α-cristobalite SiO2(101) surface with 4.9 single silanol groups/nm², reaction O-SnMe3* + NH3 → O-SnMe2(NH2)* + CH4 (co-reactant's ligand exchange; following O-H* + SnMe4 → O-SnMe3* + CH4; the grafted Sn is bonded to one O of the surface), simulation cell of area 1.63 nm² | transition-state theory on rev-vdW-DF2//r²SCAN+rVV10 (remark: r2SCAN+rVV10 missed its lab check on barriers; a higher saddle may lie on the way) | decadic logarithm of the unimolecular rate constant (s⁻¹) for reaction of the adsorbed complex at 300 °C -1.6 | decadic logarithm of the unimolecular rate constant (s⁻¹) for reaction of the adsorbed complex at 400 °C 0.3
β-Si3N4(0001) with respective NH2 and NH surface densities of 6.0 and 6.0 nm⁻², reaction N-Ta(NH2)(NMe2)3* + NH3 → N-Ta(NH2)2(NMe2)2* + HNMe2 (co-reactant's ligand exchange; following N-H* + Ta(NMe2)5 → N-Ta(NMe2)4* + HNMe2 and then N-Ta(NMe2)4* + NH3 → N-Ta(NH2)(NMe2)3* + HNMe2; the grafted Ta is bonded to one NH of the surface), simulation cell of area 1.50 nm² | transition-state theory on r²SCAN+rVV10 (remark: this method missed its lab check on barriers) | decadic logarithm of the unimolecular rate constant (s⁻¹) for reaction of the adsorbed complex at 300 °C 6.8 | decadic logarithm of the unimolecular rate constant (s⁻¹) for reaction of the adsorbed complex at 400 °C 7.7
otherwise clean Si(001)-2×1, strained by −3.0% in its plane, reaction SiH3* → SiH2* + H* (decomposition of an adsorbed fragment; the group's H moves to a surface Si atom that is three or more bonds from its site, and its Si atom bonds to a surface Si atom that is two bonds from its site) at the two atoms of one dimer (Si-SiH3 and Si-H), 2.22 nm² cell | transition-state theory on HSE06-D3(BJ)//r²SCAN+rVV10 (remark: r2SCAN+rVV10 missed its lab check on barriers; a state with two lone dangling bonds may have a lower, spin-polarized form) | base-10 logarithm of the barrier-crossing rate constant in s⁻¹ at 400 °C 4.9 | base-10 logarithm of the barrier-crossing rate constant in s⁻¹ at 600 °C 6.5 | base-10 logarithm of the barrier-crossing rate constant in s⁻¹ at 800 °C 7.5 | base-10 logarithm of the barrier-crossing rate constant in s⁻¹ at 1000 °C 8.2